First-principles data

r2SCAN run on AlGa₃GeSb₂Te [No. 8] finished: electron effective mass = 0.13 m_e
sX-LDA run on Pb2P2Te5 [P-3m1] (remark: doubtful: the gap is so narrow that the bands may be inverted) finished: electron effective mass = 0.10 m_e
r2SCAN run on Na2HfCl2Br4 [C2/m] (remark: doubtful) finished: electron effective mass = 1.72 m_e
LDA run on O3-NaCoO₂ [No. 166] finished: electron effective mass = 1.05 m_e
LDA run on MgSiF₆ [No. 225] finished: electron effective mass = 0.56 m_e
r2SCAN+rVV10 run on Cs₂Na₂Mg₄SbAs₃ [No. 107] finished: electron effective mass = 0.17 m_e
HSE06 run on Ag₂ZnSnTe₄ [No. 121] finished: electron effective mass = 0.07 m_e
PBEsol run on Li2SOH2 [Pmn21] finished: electron effective mass = 0.61 m_e
PBEsol run on CsLiZnSe₂ [No. 119] finished: electron effective mass = 0.19 m_e
HSE06 run on SrCu₂SiS₄ [No. 121] finished: electron effective mass = 0.47 m_e
r2SCAN run on Na₂SbO₃F [No. 107] finished: electron effective mass = 0.41 m_e
LAK run on CsNaZn₂Sb₂ [No. 164] finished: electron effective mass = 0.46 m_e
PBEsol run on BaSrMgB₂S₆ [No. 8] finished: electron effective mass = 0.74 m_e
PBEsol run on MgGeTe2 [R-3m] (remark: doubtful: the gap is so narrow that the bands may be inverted) finished: electron effective mass = 0.19 m_e
LDA run on CsK₃Te₂ [No. 115] finished: electron effective mass = 0.29 m_e
HISS run on Zn₂TiGeO₆ [No. 146] finished: electron effective mass = 1.51 m_e
HSE06 run on Be₆ZnS₂Se₅ [No. 160] finished: electron effective mass = 0.35 m_e
PBEsol run on Ga₇N₃As₄ [No. 146] finished: electron effective mass = 0.04 m_e
PBEsol run on Na₃BiSe₄ [No. 121] finished: electron effective mass = 0.37 m_e
PBEsol run on BaBiO₂I [No. 107] finished: electron effective mass = 0.46 m_e
r2SCAN run on Sr₃Ca₂ZnN₃Cl₃ [No. 8] finished: electron effective mass = 0.35 m_e
LDA run on MgCdHg2Te4 [P-42m] finished: electron effective mass = 0.04 m_e
TASK run on HgBiOSe [No. 5] finished: electron effective mass = 0.33 m_e
optB88-vdW run on SrIn₂Se₄ [No. 97] finished: electron effective mass = 0.20 m_e